Compound; Space group; Case; Functional; Remark; Substitution energy [eV]
CuGe2As3; #9; Si incorporated on the Ge sublattice (Si_{Ge}) (site 1 of 2), substitution level 1/12; LDA; doubtful: it includes the strain energy of another functional's geometry; -0.05
GeF2; P212121; Pb substituting for Ge, 1 in 8; LDA; doubtful: it includes the strain energy of another functional's geometry; -0.88
Al3Cu2NiZr3; #157; Zn incorporated on the Cu sublattice (Zn_{Cu}), substitution level 1/6; LDA; doubtful: it includes the strain energy of another functional's geometry; -0.19
chalcopyrite SnCdAs2; -; Ga incorporated on the Sn sublattice (Ga_{Sn}), substitution level 1/8; PBEsol; -; 0.08
BiIn2Pt9; #123; As incorporated on the Bi sublattice (As_{Bi}), substitution level 1/4; r2SCAN+SOC; doubtful: it includes the strain energy of another functional's geometry; -0.16
scheelite-type SrMoO4; I41/a; Ru substituting for Sr, 1 in 4; optB88-vdW; doubtful: it includes the strain energy of another functional's geometry; 9.51
Mo3HfSe2Te6; #156; Cl incorporated on the Te sublattice (Cl_{Te}) (site 5 of 6), substitution level 1/24; rVV10; -; -0.33
černýite (SnCdCu2S4); -; Hg incorporated on the Cd sublattice (Hg_{Cd}), substitution level 1/4; LDA; doubtful: it includes the strain energy of another functional's geometry; 0.75